Computed values

Crystal & Symmetry & Case & Functional & Mean atomic volume [Å^3/atom] \\
\hline
Ir$_{3}$Ba$_{2}$O$_{8}$ & C2/m & +1.2% biaxial strain in the (001) plane & DFT-r2SCAN & 15 \\